DFT results

[optB88-vdW] HfTi2S3Se2Te (Cm) (remark: doubtful: it includes the strain energy of another functional's geometry): mixing energy relative to Hf3S3Se2Te and Ti3S3Se2Te in the Cm structure = -1.102 meV per atom